DFT results

hydroxylated (-111) surface of monoclinic HfO2 with 2.3 terminal and 2.3 bridging OH groups per nm², surface Hf atom (bonded to 6 O, and to O of the adsorbate; 1.6 Å below the adsorbate-free surface's top heavy atom; one of 2 alike) beside the adsorbed product of the step O-H* + Si(OEt)4 → O-Si(OEt)3* + EtOH, coverage 0.76 per nm² by r2SCAN ΔSCF on r2SCAN+rVV10 geometries (remark: its lab check passed, but had no case like this; the product may have lower forms; less sure for a transition metal in a compound) -> E_B(Hf 4f7/2) − E_B(substrate Hf 4f7/2) 0.18 eV, Hf 4f7/2 XPS shift due to initial-state effects, measured from the substrate's own peak 0.05 eV, final-state term of ΔE_B(Hf 4f7/2) relative to the substrate peak 0.13 eV